Simulation summary

amorphous Ga-Zn-O with Ga:Zn = 1:1, Zn atom (bonded to 4 O; 3.26 Å from the defect) at an O vacancy holding one H (charge -1; as H on metal; the missing O was bonded to 2 Ga and 1 Zn; nearest metals Zn at 1.7 Å, Ga at 1.7 Å, Ga at 2.1 Å, Zn at 3.4 Å and Ga at 3.5 Å); LAK on r2SCAN geometries (remark: such values missed their lab check; a learned potential made the glass; metals trap two of the electrons); ⁶⁷Zn quadrupole coupling constant (C_Q): 13.4 MHz
amorphous Ga-Zn-O with Ga:Zn = 2:1, Zn atom (with a share of the trapped electrons; neighbours O at 1.96 and 2.08 Å; nearest metal Zn at 2.31 Å; 3.88 Å from the defect) at interstitial H (charge -1; as a hydroxyl; nearest metals Ga at 2.5 Å, Zn at 2.5 Å, Zn at 2.5 Å, Zn at 2.6 Å and Ga at 2.7 Å); LAK on r2SCAN geometries (remark: such values missed their lab check; a learned potential made the glass; metals trap two of the electrons; includes a lasting rearrangement of the glass; the sign means little, as η is near 1); ⁶⁷Zn quadrupole coupling constant (C_Q): 35.0 MHz; quadrupolar asymmetry parameter ηQ: 0.86